Simulation summary

[hybrid DFT (HSE06)] Sr3Cu2S2F4 (I4/mmm): calculated band gap = 3.03 eV
[DFT (PBE)] NaMoN2 (P63/mmc): volume = 11.2 Å³/atom
[r²SCAN+rVV10, from the Fermi surface] hexagonal Pr-Rh-Sn compound PrRhSn (P-62m): mean plasma frequency = 2.88 eV
[DFT (r2SCAN)] orthorhombic Cs4K2(O2)3 (Amm2): density = 4.33 g/cm³, energy above competing phases = 33 meV/atom, cohesive energy = 2.91 eV/atom
[PBEsol, from the optical spectrum] Pt3Al5Si (Imm2), wavelength: 633, thickness: 10: plasma energy of the free electrons = 6.72 eV
[a learned potential, harmonic, on a structure that the potential relaxed and DFT didn't] rhombohedral sodium bismuth sulfide (R-3m): lowest optical phonon at Γ (negative if imaginary) by a learned potential = 58 cm⁻¹, highest phonon at Γ without the LO shift by a learned potential = 257 cm⁻¹, lowest phonon among the waves that double the cell (negative if imaginary) by a learned potential = 29 cm⁻¹, most imaginary phonon (negative, or 0 if there is none) by a learned potential = 0 cm⁻¹, top of the phonon spectrum by a learned potential = 281 cm⁻¹, mean phonon frequency by a learned potential = 148 cm⁻¹
[DFT (r2SCAN)] rhombohedral zirconium tin oxide ZrSnO3 (R3m): density = 5.83 g/cm³, energy above competing phases = 149 meV/atom, cohesive energy = 6.15 eV/atom
[r²SCAN+rVV10] monoclinic yttrium platinum telluride Y5PtTe4 (C2/m): net moment = 0.05 μB/atom
[r²SCAN+rVV10] monoclinic silver mercury aluminum selenide Ag2Hg5Al4Se12 (P21): energy of formation = -0.56 eV/atom
[DFT (r2SCAN)] hexagonal molybdenum disilicide: net moment = 0.00 μB/atom
[r²SCAN+rVV10] tetragonal LiHg2AsI2 (I-42d): mean electron mass = 0.17 m_e
[DFT (r2SCAN)] 3R-AgScO2: mean energy of the longitudinal polar phonons = 70 meV